Computed values

| Compound | Case | Theory | Remark | Result |
|---|---|---|---|---|
| reaction Cu(CH3CH(CH2)CH3)* → Cu(CH3C(CH2)CH3)* + H* on Al/Cu-terminated θ-CuAl2(101) | - | RPBE//rev-vdW-DF2 | a bond is so stretched that an adsorbate may be little more than its pieces | barrier height from the adsorbed reactant to the transition state 0.89 eV |
| surface reaction Mo(PF3)6* → Mo(PF3)5* + PF3* over Si-terminated tetragonal MoSi2(112) pre-covered by 2.4 Cl atoms per square nanometre | 1.65 nm² cell | r²SCAN+rVV10//rev-vdW-DF2 | the same calculation in rev-vdW-DF2 missed its lab check on clean surfaces' barriers | barrier height from the adsorbed reactant to the transition state 1.73 eV; saddle-point energy with respect to the gaseous reactant 0.99 eV; difference in gas-referenced transition-state energy between the covered and clean surfaces (covered − clean) 0.16 eV |
| the reaction CH3C(C)O* → CH3CO* + C* on Pt(111) | - | r²SCAN+rVV10//rev-vdW-DF2 | the same calculation in rev-vdW-DF2 missed its lab check | barrier height from the adsorbed reactant to the transition state 0.97 eV |
| the reaction CH3C(CH3)NH* → CH3C(CH2)NH* + H* on Hf/N-terminated HfN(100) | - | rev-vdW-DF2 | this method missed its lab check; the barrier may be far too high, as the path may not begin at the reactant's lowest pose | barrier height from the adsorbed reactant to the transition state 1.00 eV; saddle-point energy with respect to the gaseous reactant -0.78 eV |